Simulation summary

crystal	symmetry	functional	formation energy [eV/atom]
Ir1 Sb1 Te4	P1	r2SCAN+rVV10	-0.10
Ag1 Bi3 Sn2	R3m	r2SCAN+rVV10	0.04
Al1 Mn6 Nb2 Ti3	P-3m1	DFT-r2SCAN	-0.13
H6 La1 Y2	Immm	DFT-r2SCAN	-0.76
Nb2 O7 Sn1	Cc	r2SCAN+rVV10	-2.53
Fe5 La1 P3	Cmcm	DFT-r2SCAN	-0.60
In1 Mg1 Si1	Cmcm	DFT-r2SCAN	0.07
Cu3Sb2	P3	r2SCAN+rVV10	0.02
Ba1 Mo2 O6	Cmce	DFT-r2SCAN	-2.48
LiAlHO	Cm	r2SCAN+rVV10	-1.60
B1 Fe9	P63/mmc	DFT-r2SCAN	0.02
Ba3 Fe1 N4 Ti1	P21/m	DFT-r2SCAN	-0.96
N5 Ti1 Zr3	Cm	DFT-r2SCAN	-1.78
La4 N10 Ti4 Y1	Cm	DFT-r2SCAN	-1.69
SrSn2Sb2As4	P-3m1	DFT-r2SCAN	-0.34
Ge2 N1	P-1	DFT-r2SCAN	0.00
Ag1 Ca1 Cl4 Cu1	P4/mmm	DFT-r2SCAN	-1.35
Bi1 O2 Sc1	R-3m	r2SCAN+rVV10	-2.39
Ni1 Pd2 Zn1	Fm-3m	DFT-r2SCAN	-0.28
Co2 Ga2 Ni1 Zn1	P-3m1	DFT-r2SCAN	-0.21
BiGaO2	P21	r2SCAN+rVV10	-1.52
Nb3C	P21/m	DFT-r2SCAN	-0.42
B2 Co13 Pd4	Cmmm	DFT-r2SCAN	0.07
S9 W4	R3m	r2SCAN+D4	-0.73